Within MACE-MPA-0 (machine-learned potential), ScPb2NbO6 (Amm2) (-1% biaxial strain in the (001) plane) is found to have a strain energy per atom of 2.157 meV per atom and a mean in-plane stress σ_∥ (positive = tensile) of -2.401 GPa.

Within MACE-MPA-0 (machine-learned potential), Al2 As4 B1 Ga1 (#111) (+2.4% biaxial strain in the (001) plane) is found to have a strain energy per atom of 7.609 meV per atom and a mean in-plane stress σ_∥ (positive = tensile) of 2.386 GPa.

SnSi6C7 (R3m) (+1.2% uniaxial strain along [0001]) was studied in PET-MAD-S 1.6+D3(BJ) (machine-learned potential), where its strain energy per atom equals 2.294 meV per atom and its uniaxial stress (+ tensile, − compressive) equals 5.548 GPa.

antimony telluride (#166) (+1% biaxial strain in the (0001) plane) was studied in r²SCAN+D3(BJ), where its strain energy per atom equals 1.476 meV per atom and its mean in-plane stress σ_∥ (positive = tensile) equals 0.732 GPa.

Within MACE-MPA-0 (machine-learned potential), C2 Ni6 Sc1 Te2 (#6) (+1.2% biaxial strain in the (100) plane) is found to have a strain energy per atom of 1.181 meV per atom and a mean in-plane stress σ_∥ (positive = tensile) of 1.100 GPa.

Within EAM (force field), AgCuAl (P3m1) (-1.2% uniaxial strain along [0001]) is found to have a strain energy per atom of 0.997 meV per atom and a uniaxial stress (+ tensile, − compressive) of -1.724 GPa.

Within GFN1-xTB (tight binding), Bi3 Sb1 Te6 (#160) (+0.5% biaxial strain in the (001) plane) is found to have a strain energy per atom of 0.262 meV per atom and a mean in-plane stress σ_∥ (positive = tensile) of 0.276 GPa.

Cr2VAs2I2 (C2/m) (-2% biaxial strain in the (001) plane) was studied in GGA-PBEsol (remark: doubtful: the cells may differ in a second way, such as a distortion that only some of them made, so their differences needn't come from the stated change), where its strain energy per atom equals 6.203 meV per atom and its mean in-plane stress σ_∥ (positive = tensile) equals 0.206 GPa.

Within PET-OMat-S (machine-learned potential), Ag1 Mg1 Ni1 Y2 (#65) (+4.5% biaxial strain in the (100) plane, other dimensions held) is found to have a strain energy per atom of 34.46 meV per atom and a mean in-plane stress σ_∥ (positive = tensile) of 4.979 GPa.

A freestanding sheet of Cl2 I1 P1 Sc2 (-1.5% biaxial strain in its plane) was studied in PET-OMat-S (machine-learned potential), where its strain energy per atom equals 2.542 meV per atom and its mean normal membrane stress (tension positive) equals -1.216 N/m.

Ge1 O4 Si1 (#5) (-2.4% biaxial strain in the (001) plane) was studied in GGA-PBE, where its strain energy per atom equals 4.151 meV per atom and its mean in-plane stress σ_∥ (positive = tensile) equals -1.756 GPa.

Co1 Fe5 Ni4 (#10) (+1% biaxial strain in the (001) plane) was studied in PET-OMat-S (machine-learned potential), where its strain energy per atom equals 2.434 meV per atom and its mean in-plane stress σ_∥ (positive = tensile) equals 3.371 GPa.

Nb1 O4 Ru1 (#65) (+1% biaxial strain in the (010) plane, other dimensions held) was studied in r²SCAN, where its strain energy per atom equals 4.535 meV per atom and its mean in-plane stress σ_∥ (positive = tensile) equals 6.827 GPa.

Te5 Tl2 (#87) (+1.6% biaxial strain in the (110) plane, other dimensions held) was studied in GGA-PBEsol, where its strain energy per atom equals 2.270 meV per atom and its mean in-plane stress σ_∥ (positive = tensile) equals 0.735 GPa.

P2 Pb1 Si1 (#156) (-1% biaxial strain in the (0001) plane) was studied in PBE+D3(BJ), where its strain energy per atom equals 2.240 meV per atom and its mean in-plane stress σ_∥ (positive = tensile) equals -1.339 GPa.

TaNbN2 (Pmm2) (+1% biaxial strain in the (001) plane) was studied in PET-OMat-S (machine-learned potential), where its strain energy per atom equals 5.010 meV per atom and its mean in-plane stress σ_∥ (positive = tensile) equals 7.139 GPa.

A sheet of SnGeS2TeSe (+2% uniaxial strain in its plane, at right angles to a shortest lattice vector) was studied in PET-OMAD-S (machine-learned potential), where its strain energy per atom equals 2.724 meV per atom and its uniaxial membrane stress (negative in compression) equals 1.103 N/m.

Co3 Li1 Na2 O6 (#12) (-1.5% biaxial strain in the (001) plane) was studied in GGA-PBE, where its strain energy per atom equals 3.558 meV per atom and its mean in-plane stress σ_∥ (positive = tensile) equals -3.955 GPa.

Within PET-OMAD-S (machine-learned potential), Mg1 O3 Zn2 (#156) (-1.5% biaxial strain in the (0001) plane) is found to have a strain energy per atom of 3.720 meV per atom and a mean in-plane stress σ_∥ (positive = tensile) of -3.321 GPa.

InGaAl2Se6 (Cm) (+2.4% biaxial strain in the (001) plane) was studied in r²SCAN, where its strain energy per atom equals 7.951 meV per atom and its mean in-plane stress σ_∥ (positive = tensile) equals 1.876 GPa.

C3 Si5 (#215) (+3% biaxial strain in the (001) plane, other dimensions held) was studied in non-SCC DFTB (tight binding), where its strain energy per atom equals 18.71 meV per atom and its mean in-plane stress σ_∥ (positive = tensile) equals 6.897 GPa.

Zn5SSe3Te (Imm2) (+1.6% biaxial strain in the (001) plane) was studied in GGA-PBE, where its strain energy per atom equals 2.720 meV per atom and its mean in-plane stress σ_∥ (positive = tensile) equals 1.121 GPa.

Within PET-OMat-S (machine-learned potential), Mn2 S1 Te1 (#6) (+0.75% uniaxial strain along [100]) (remark: doubtful: it relaxed to a cell whose proportions differ from the given one's by over 8%) is found to have a strain energy per atom of 0.073 meV per atom and a uniaxial stress (+ tensile, − compressive) of 0.174 GPa.

Within GGA-PBE, Ge3Si (P3m1) (+5.4% shear strain between [1-100] and [0001]) is found to have a strain energy per atom of 8.268 meV per atom and a shear stress τ of 2.145 GPa.

Within r²SCAN, Ca1 Zn2 (#191) (+1% biaxial strain in the (0001) plane) (remark: doubtful) is found to have a strain energy per atom of 0.969 meV per atom.

Within PET-OMat-S (machine-learned potential), Ag1 Au1 Pt2 (#10) (-0.75% biaxial strain in the (001) plane) is found to have a strain energy per atom of 1.772 meV per atom and a mean in-plane stress σ_∥ (positive = tensile) of -2.346 GPa.

cesium lead chloride (#160) (+1% biaxial strain in the (0001) plane) was studied in SevenNet-l3i5 (machine-learned potential) (remark: doubtful), where its strain energy per atom equals 0.581 meV per atom and its mean in-plane stress σ_∥ (positive = tensile) equals 0.247 GPa.

Within PET-OMAD-S (machine-learned potential), C4 Mo3 W1 (#194) (+2.4% biaxial strain in the (0001) plane, other dimensions held) is found to have a strain energy per atom of 26.63 meV per atom and a mean in-plane stress σ_∥ (positive = tensile) of 16.44 GPa.

Within PET-OMat-S+D3(BJ) (machine-learned potential), Cd1 Hg4 Te5 (#119) (-1.5% biaxial strain in the (100) plane) is found to have a strain energy per atom of 3.276 meV per atom and a mean in-plane stress σ_∥ (positive = tensile) of -0.983 GPa.

C2 Si1 Ti1 (#186) (-3% biaxial strain in the (0001) plane) was studied in PET-MAD-S 1.6 (machine-learned potential), where its strain energy per atom equals 23.39 meV per atom and its mean in-plane stress σ_∥ (positive = tensile) equals -10.69 GPa.

Within PET-OMAD-S (machine-learned potential), titanium dioxide (#154) (+1.6% biaxial strain in the (0001) plane) is found to have a strain energy per atom of 1.987 meV per atom and a mean in-plane stress σ_∥ (positive = tensile) of 1.069 GPa.

Al2 Ga1 In3 N6 (#156) (-1% uniaxial strain along [0001]) was studied in GGA-PBEsol, where its strain energy per atom equals 1.026 meV per atom and its uniaxial stress (+ tensile, − compressive) equals -2.395 GPa.